FePtCu2 [I-4m2], (100) surface, 3.7 Å film
functional: r2SCAN+rVV10
mean density of states in a window of roughly ±0.2 eV centred on E_F: 0.617 states/eV per atom
largest local spin magnetic moment μ_spin: 3.448 μB

SrAg2Al2 [P4/nmm, tetragonal], (110) slab, 4.4 Å film
functional: r2SCAN+SOC
remark: doubtful
mean density of states in a window of roughly ±0.2 eV centred on E_F: 0.435 states/eV per atom

ZrIn2Al [I4/mmm, tetragonal], (100) slab, 8.2 Å film
functional: r2SCAN+D3(BJ)
remark: doubtful
mean density of states in a window of roughly ±0.2 eV centred on E_F: 0.679 states/eV per atom

Ta3W2Mo [Cmmm], (010) surface, 13.6 Å film
functional: DFT-PBEsol
mean density of states in a window of roughly ±0.2 eV centred on E_F: 0.811 states/eV per atom

Hf2InC (hafnium indium carbide) [R3m, rhombohedral], (11-20) slab, 4.9 Å film
functional: hybrid DFT (HSE06)
mean density of states in a window of roughly ±0.2 eV centred on E_F: 0.518 states/eV per atom

ScZnSn [Pnma], (001) surface, 12.3 Å film
functional: DFT (LDA)
mean density of states in a window of roughly ±0.2 eV centred on E_F: 0.577 states/eV per atom

AlCu [P21/m]
functional: HSE12
mean density of states in a window of roughly ±0.2 eV centred on E_F: 0.206 states/eV per atom
average electron speed at the Fermi level: 12.26 10⁵ m/s

Ti6C2O [P4_2/mnm, tetragonal], (001) slab, 9.2 Å film
functional: rMS-RPBEl
mean density of states in a window of roughly ±0.2 eV centred on E_F: 0.788 states/eV per atom